DFT results

1. bare a-HfO2, reaction MoO2Cl2 → MoO2Cl* + Cl* at a full inhibitor layer of butanethiol (bound by BuSH → C4H9S* + H*; 0.8 per nm²), 1.19 nm² surface unit cell: optB88-vdW//r2SCAN+rVV10 (remark: not checked against measurements; one patch of a glass that a learned potential made) ΔEr for forming the adsorbed products from the non-interacting reactants -2.29 eV
2. the reaction Ta(N(CH3)2)3(NH2)* → Ta(HN(CH3)2)(N(CH3)2)2(NH)* on N-terminated ε-TaN(10-11): rev-vdW-DF2 (remark: this method puts whole depositions too far uphill) ΔE of reaction with adsorbates at infinite separation -0.19 eV
3. SiCl3N(CH3)2* → N(CH3)2* + SiCl3* on Si-terminated TaSi2(10-12): r2SCAN+rVV10//rev-vdW-DF2 (remark: not checked against measurements) ΔE of reaction with adsorbates at infinite separation -0.88 eV
4. reaction Ru(hfac)2* + O* → Ru(CF3C(O)CC(CF3)O)(hfac)* + OH* on Ru(0001), hfac: hexafluoroacetylacetonate: optB88-vdW//rev-vdW-DF2 (remark: this method puts whole depositions too far uphill) ΔE of reaction with adsorbates at infinite separation 0.90 eV
5. amorphous Ta2O5 film surface with an areal OH density of 4.7/nm², reaction Ru(tmm)(CO)3 → Ru(tmm)(CO)2* + CO (Ru(tmm)(CO)3 = tricarbonyl(trimethylenemethane)ruthenium) at a full inhibitor layer of ethanol (bound by EtOH + OH* → C2H5O* + H2O; 4.7 per nm²), less one molecule per cell,, 1.27 nm² surface unit cell: ωB97M-V//r2SCAN+rVV10 (remark: not checked against measurements; one patch of a glass that a learned potential made; the slab has a lower form) ΔEr for forming the adsorbed products from the non-interacting reactants 0.88 eV, reaction energy including product desorption, relative to the separated reactants 0.99 eV
6. loss of one O atom from adsorbed OBO to the Rh(211) surface, leaving BO* and O*: rev-vdW-DF2 (remark: not checked against measurements) ΔE of reaction with adsorbates at infinite separation 0.30 eV
7. α-cristobalite SiO2(101) with 4.9 single silanols per nm², reaction O-Hf(NEtMe)3* + HCOOH → O-Hf(NEtMe)2(O2CH)* + HNEtMe (co-reactant's ligand exchange; following O-H* + Hf(NEtMe)4 → O-Hf(NEtMe)3* + HNEtMe; the grafted Hf is bonded to one O and one OH of the surface), 1.63 nm² cell: rev-vdW-DF2//r2SCAN+rVV10 (remark: not checked against measurements; other bonds change too) E_rxn (separated products vs. separated reactants) -1.72 eV, E(adsorbed products) − E(separated reactants), before desorption -1.58 eV
8. (2×1) phase of H-covered Si(001), reaction H* + H* → H2(g) (recombinative desorption) at the two atoms of one dimer (Ge-H and Ge-H), surface cell area 2.36 nm²: ωB97M-V//r2SCAN+rVV10 with a CCSD(T) cluster correction (remark: not checked against measurements) net reaction energy to the desorbed, separated products 1.60 eV, reaction energy with products still adsorbed 1.54 eV, E_des (product) 0.07 eV